{"compound": "LiScSi2O6", "space_group": "C2/c", "method": "r²SCAN+rVV10", "energy of formation [eV per atom]": -3.22}
{"compound": "rhombohedral Ca2Mg7", "space_group": "R-3m", "method": "DFT (r2SCAN)", "energy of formation [eV per atom]": -0.06}
{"compound": "rhombohedral Ba2PI", "space_group": "R-3m", "method": "DFT (r2SCAN)", "energy of formation [eV per atom]": -1.71}
{"compound": "rhombohedral Sc2In2N", "space_group": "R-3m", "method": "DFT (r2SCAN)", "energy of formation [eV per atom]": -1.05}
{"compound": "cubic HfTaRu2", "space_group": "Fm-3m", "method": "DFT (r2SCAN)", "energy of formation [eV per atom]": -0.59}
{"compound": "orthorhombic ScSbS3", "space_group": "Pnma", "method": "DFT (r2SCAN)", "energy of formation [eV per atom]": -1.25}
{"compound": "triclinic Zn16Ti16O47Te", "space_group": "P1", "system": "no spin", "method": "r²SCANh", "energy of formation [eV per atom]": -2.57}
{"compound": "Cu7Be", "space_group": "Fm-3m", "method": "DFT (r2SCAN)", "energy of formation [eV per atom]": 0.01}
{"compound": "monoclinic TlCr3S5", "space_group": "C2/m", "method": "r²SCAN+rVV10", "energy of formation [eV per atom]": -1.01}
{"compound": "trigonal InSb4Te7", "space_group": "P-3m1", "method": "r²SCAN+rVV10", "energy of formation [eV per atom]": -0.17}
{"compound": "monoclinic MnAl31Bi16P16", "space_group": "C2", "method": "r²SCAN+rVV10", "energy of formation [eV per atom]": -0.28}
{"compound": "α-lithium gallate", "method": "DFT (r2SCAN)", "energy of formation [eV per atom]": -2.18}
{"compound": "cubic silver(I) oxide", "method": "r²SCAN+rVV10", "energy of formation [eV per atom]": -0.13, "measured": "formation enthalpy = -31.1 kJ/mol (298.15 K)"}
{"compound": "monoclinic Nd4Mg3Co2", "space_group": "P2/m", "method": "DFT (LDA)", "energy of formation [eV per atom]": -0.11}
{"compound": "Mg4Zr12N15", "space_group": "Im-3m", "system": "no spin", "method": "DFT (r2SCAN)", "energy of formation [eV per atom]": -1.75}
{"compound": "rhombohedral Ba3Sn2", "space_group": "R-3", "method": "r²SCAN+rVV10", "energy of formation [eV per atom]": -0.75}
{"compound": "hexagonal Gd3CoAl3Si2", "space_group": "P-62m", "method": "DFT (r2SCAN)", "energy of formation [eV per atom]": -0.67}
{"compound": "trigonal Ba7PbTa32O88", "space_group": "P312", "method": "DFT (r2SCAN)", "energy of formation [eV per atom]": -3.15}
{"compound": "orthorhombic BaCdGeTe4", "space_group": "Ama2", "method": "r²SCAN+rVV10", "energy of formation [eV per atom]": -0.79}
{"compound": "tetragonal RbPN2", "space_group": "I-42d", "method": "r²SCAN+rVV10", "energy of formation [eV per atom]": -0.72}
{"compound": "trigonal Mo2Ga", "space_group": "P-3m1", "method": "DFT (r2SCAN)", "energy of formation [eV per atom]": -0.02}
{"compound": "orthorhombic CuGaTeS", "space_group": "I212121", "method": "r²SCAN+rVV10", "energy of formation [eV per atom]": -0.45}
{"compound": "triclinic Zn16Hf15VO48", "space_group": "P1", "method": "DFT (r2SCAN)", "energy of formation [eV per atom]": -2.82}
{"compound": "tetragonal AgCuZnGeTe4", "space_group": "I-4", "method": "r²SCAN+rVV10", "energy of formation [eV per atom]": -0.17}